crystal  space group  case  theory  remark  result
CdAgN  P63/mmc  lattice parameters set to AgZnN values  DFT-r2SCAN  -  DOS near E_F (about ±0.2 eV) 0.239 states/eV per atom
Cd8NaCsSb6  Pmmm  -  MACE-MPA-0 (machine-learned potential)  -  polycrystalline shear modulus in the Voigt-Reuss-Hill approximation 3.25 GPa; isotropic Young's modulus in the Voigt–Reuss–Hill (VRH) scheme 9.26 GPa
YLiPCl  R3m  +1.5% (0001) biaxial strain  HSE06@PBE  -  calculated minimum direct energy gap 3.273 eV
MoCo2B4  Immm  +3% biaxial strain in the (010) plane  PET-MAD-S 1.6 (machine-learned potential)  -  energy difference ΔE with respect to the unstrained lattice 25.81 meV per atom; mean in-plane normal stress in the tension-positive convention 16.36 GPa
cubic BiK3  -  +1% axial strain in the [110] direction  DFT-PBEsol  -  lowest ω_opt(Γ) (< 0 if imaginary) 52.95 cm^-1
Zn2PdPt  Pmmm  +2% biaxial (001) strain at constant perpendicular cell length  PET-OMAD-S (machine-learned potential)  -  energy difference ΔE with respect to the unstrained lattice 12.34 meV per atom; mean in-plane normal stress in the tension-positive convention 6.806 GPa
HfSSe  R3m  -2.4% axial strain in the [1-100] direction  DFT (LDA)  doubtful: the gap is so narrow that the bands may be crossed or inverted  calculated minimum direct energy gap 0.871 eV
MoO2  -  sheet  DFT-PBE  -  ionization potential (IP) 6.68 eV
SnSeO4  C2/c  -  DFT-PBEsol  -  mean distance between the tin site and the 4 closest atoms 2.558 Å
HfFe2BaO6  P4/mmm  -  DFT-r2SCAN  -  volume per atom 11.3 Å³ per atom
BiSbS3  -  sheet, biaxially strained in plane by +0.8%  GLLB-SC  -  calculated minimum direct energy gap 1.957 eV
Ta2TiVSi4  P2/m  -  DFT-PBE  doubtful: it includes the strain energy of another functional's geometry  formation enthalpy -0.14 eV/atom
InB3P4  P-43m  +1.6% axial strain in the [111] direction  GFN1-xTB (tight binding)  -  energy difference ΔE with respect to the unstrained lattice 1.692 meV per atom; σ (uniaxial, tension positive) 2.186 GPa
TaC  P63/mmc  -  rVV10  -  calculated VBM–CBM gap 0.00 eV
Mo5Ti  P4/mmm  +1% axial strain in the [100] direction  DFT-PBE  doubtful: the k-mesh, or the interpolation on it, may be too coarse  DOS near E_F (about ±0.2 eV) 0.556 states/eV per atom
Sr2Cu3O4Br2  I4/mmm  -0.5% uniaxial strain along [001]  vdW-DF  -  calculated VBM–CBM gap 0.00 eV
AlB2-type TiB2  P6/mmm  -  DFT (LDA)  -  DOS near E_F (about ±0.2 eV) 0.127 states/eV per atom
ScInN2  C2/m  +3% biaxial strain in the (001) plane  DFT-r2SCAN  -  cell parameter a 17.32 Å; b-axis length 3.344 Å; unit cell dimension c 5.545 Å; crystal density 6.218 g cm⁻³; average nearest-neighbor distance 2.249 Å; minimum first-shell coordination distance d_min of In 2.248 Å
Ge2SeTe  P4/mmm  at 1 GPa  DFT-r2SCAN  without LO-TO splitting  ω_max(Γ) 92 cm^-1
ZnBaOS  Cmcm  +3.6% (100) biaxial strain  CHGNet 0.3.0 (machine-learned potential)  -  energy difference ΔE with respect to the unstrained lattice 10.68 meV per atom; mean in-plane normal stress in the tension-positive convention 2.369 GPa
CoFe  Cmmm  -  DFT-PBEsol  doubtful: it includes the strain energy of another functional's geometry  total-energy difference E − E_R-3m -74.75 meV per atom
Ni3Pd3FeMn  P-4m2  -  SevenNet-0 (machine-learned potential)  -  formation enthalpy -0.05 eV/atom
TiCsF3  Pm-3m  -  DFT-PBEsol  -  DOS near E_F (about ±0.2 eV) 0.683 states/eV per atom; spin polarisation in the vicinity of the Fermi level 100 %; maximum local spin moment 1.345 μ_B
GeSSe  C2  -  DFT-PBEsol  -  volume per atom 20.6 Å³ per atom
Na2Ga2Se3Te  P3m1  -  PBE+D3(BJ)  -  DOS near E_F (about ±0.2 eV) 0.201 states/eV per atom
WTeO3Se3  Cmm2  at 1 GPa  DFT-PBE  -  DOS near E_F (about ±0.2 eV) 0.611 states/eV per atom
quaternary Heusler CoFeRuSi  -  -  DFT-PBEsol  -  maximum local spin moment 2.806 μ_B; isotropic Poisson ratio (VRH) 0.320; v_L (polycrystal) 6.623 km/s; v_t (polycrystal) 3.408 km/s; Debye temperature derived from elastic moduli 501.3 K
beta-Sn3N4  P63/m  -2% uniaxial strain along [0001]  DFT-PBEsol  -  average lateral strain 0.551 %
Sn2Hf2S5Se3  Pm  -  r2SCAN+D3(BJ)  -  mean distance between the hafnium site and the 6 closest atoms 2.595 Å
ZnCdSSe  P3m1  +1% (0001) biaxial strain  CHGNet 0.3.0 (machine-learned potential)  -  energy difference ΔE with respect to the unstrained lattice 1.162 meV per atom; mean in-plane normal stress in the tension-positive convention 0.739 GPa
Al5Cu5Ru2  R3  +1% (0001) biaxial strain  DFT-PBE  -  volume per atom 13.8 Å³ per atom
Ta2HfC3  P-3m1  -  DFT-r2SCAN  -  cell parameter a 3.191 Å; unit cell dimension c 15.68 Å; crystal density 13.85 g cm⁻³; average nearest-neighbor distance 2.249 Å